First-principles data

Within r2SCAN, an O atom (neighbours Ga at 1.84 Å (which has 4 O), Ga at 1.88 Å (4 O), In at 2.29 Å (6 O), Zn at 2.39 Å (5 O); 3.27 Å from the defect) at interstitial H (charge -1; as H on metal; nearest metals Ga at 1.5 Å, Zn at 2.3 Å, Ga at 2.5 Å, Ga at 2.9 Å and Zn at 3.0 Å) in amorphous InGaZnO4 (remark: not checked against measurements; a learned potential made the glass; the structure isn't a minimum in HSE06; usually not the lowest form at this charge; without the cell's charged background, about 0.2 eV higher per unit of positive charge; with the core hole its sign may differ) is found to have an initial-state O 1s binding-energy shift (relative to its element's mean in the defect-free film) of 0.14 eV and an initial-state O 1s binding-energy shift (relative to the same atom without the defect) of 0.32 eV.
An O atom (bonded to 3 In; 3.77 Å from the defect) at interstitial H (charge +1; as a hydroxyl; nearest metals Zn at 2.2 Å, Ga at 2.4 Å, Zn at 2.4 Å, In at 2.6 Å and In at 2.8 Å) in amorphous oxide with a metal composition of In:Ga:Zn = 2:1:1 was studied in r2SCAN (remark: not checked against measurements; a learned potential made the glass; without the cell's charged background, about 0.2 eV higher per unit of positive charge; with the core hole its sign may differ), where its initial-state O 1s binding-energy shift (relative to its element's mean in the defect-free film) equals -0.36 eV and its initial-state O 1s binding-energy shift (relative to the same atom without the defect) equals 0.19 eV.